HSE06+BSE gives C1 Cl6 Ga4 O1 (space group R3m, rhombohedral) an E_b (lowest direct exciton) of 1.140 eV, a spectral position of the lowest-energy bright exciton of 2.640 eV and a RI at 589 nm (incl. excitons) of 2.232.